Calculated properties

- monoclinic C₁₈H₁₀F₂N₂O₄ (No. 14): rVV10 (remark: doubtful) cell parameter along the b axis 3.689 angstrom, d_min(F–first shell) 1.371 angstrom, maximum distance from F to its first-shell neighbors 1.371 angstrom
- MgFeC2O6 (R-3): BLYP max. atomic spin moment m_s 3.610 μ_B
- cubic Ni₃Sn (No. 221), on the lattice of Ni3Fe: DFT (PBEsol) average distance from each atom to its closest neighbor 2.465 angstrom, average distance from the Sn site to its 12 nearest neighbors 2.465 angstrom
- rhombohedral WSnS₂Se₂ (No. 160), at 4.5 GPa: HSE06+D3(BJ) (remark: doubtful) computed direct band gap 1.702 eV
- tetragonal AgAu₂InSb₂ (No. 115): TM V/N 23.1 Å3/atom
- cubic CrO₃ (No. 221): optB86b-vdW+U (remark: not the ground state) mean density of states in a window of roughly ±0.2 eV centred on E_F 1.175 states/eV per atom, mean magnitude of the group velocity on the Fermi surface 2.227 10⁵ m/s, DOS spin polarization near E_F -29.57 %, max. atomic spin moment m_s 0.701 μ_B
- Cd2Zn2TeS3 (Cm): LDA+U hole effective mass m_h* harmonically averaged over directions 0.254 m_0
- VCoNiSi3 (R3m): MN15 computed band-gap energy 1.51 eV